Calculated properties

sapphire (alumina)
functional: HSE06
magnetic moment: 0.00 Bohr magnetons per atom

Sr₂CuGeSi₂ (Fmmm, #69)
functional: r2SCAN
magnetic moment: 0.00 Bohr magnetons per atom

ZrTiC2 (R-3m)
functional: r2SCAN
magnetic moment: 0.00 Bohr magnetons per atom

RePd₃ (P6̄m2, #187)
functional: r²SCAN+rVV10
magnetic moment: 0.00 Bohr magnetons per atom

Ca₃SbN (Pm3̄m, #221)
functional: HSE06
magnetic moment: 0.00 Bohr magnetons per atom

P2S3 (P21/c)
functional: HSE06+D3
magnetic moment: 0.00 Bohr magnetons per atom

Sr₄MnAs₄ (P4₂/nmc, #137)
functional: r2SCAN
magnetic moment: 0.33 Bohr magnetons per atom

Ru3GaGe2 (P4/mmm)
functional: r2SCAN
magnetic moment: 0.00 Bohr magnetons per atom